Computed values

Compound; Symmetry; System; Method; Remark; Result
Y3ScRu6Ni2; #160; -; DFT (PBEsol); -; V/N 16 Å³ per atom
Ga3P2As; #12; (100) slab, 11.8 Å thick layer; OFR2; doubtful: it includes the strain energy of another functional's geometry; E_surf 0.8 J/m2
Pd2AuZn; #225; -; vdW-DF3-opt1; doubtful: it includes the strain energy of another functional's geometry; ΔH_f -0.3 eV per atom
ordered Hf0.25Ti0.25Zr0.5Se0.5Te1.5; #1; -; optPBE-vdW; doubtful: it includes the strain energy of another functional's geometry; ΔH_f -0.9 eV per atom